Ca2Zn4GaSi3 in P-4m2, #115 by r²SCAN → per-atom electron population of the occupied Si(3p) states 3.9, occupied Si 3p band center relative to the Fermi level -3.19 eV
Y6Co2Rh in C2/m, #12 by r²SCAN → magnetic moment 0.03 Bohr magnetons per atom